Simulation summary

Within r²SCAN, Sn₆Fe₆Sc (P6/mmm) is found to have a mean atomic volume of 17.1 Å³ per atom.
Within r2SCAN+U, orthorhombic Ni₃As₂O₈ is found to have an elastic shear modulus of 76.4 GPa and a modulus of elasticity of 196 GPa.
Within r²SCAN, BeHg₃S₄ (I4̄2m) is found to have a net magnetization of 0.00 μB/atom.
Au₅Pd₂ (C2/c) was studied in r²SCAN, where its formation energy per atom equals -0.08 eV/atom.
Within evGW0, H₂S₃ (Fdd2) is found to have a theoretical energy band gap of 5.64 eV.
CoFeB(111) surface (Fmmm) was studied in r²SCAN, where its surface energy per unit area equals 2.70 J m⁻².
monoclinic ZnAs₂ was studied in r2SCAN+rVV10, where its mass density equals 5.19 g cm⁻³, its decomposition energy ΔE_d (compound minus competing phases) equals -73 meV per atom and its energy of cohesion equals 2.80 eV/atom. In the lab, ZnAs2 (P21/c) shows a density of 5.08 g/cm³.
MnBa₂O₄ (I4/mmm) was studied in DFT (HSE06), where its bandgap of the HSE06 calculation used as input to G0W0 equals 1.72 eV.
Cr₂YB₆ (Immm) was studied in PBEsol, where its mean atomic volume equals 9.0 Å³ per atom.
Ti3Mn2Rh (P4/mmm) was studied in r²SCAN, where its formation energy per atom equals -0.42 eV/atom.
PaNa₃F₈ (I4/mmm) was studied in r²SCAN, where its net magnetization equals 0.00 μB/atom.
Sn₃AlZr₅ (P6₃/mcm) was studied in r²SCAN, where its formation energy per atom equals -0.66 eV/atom.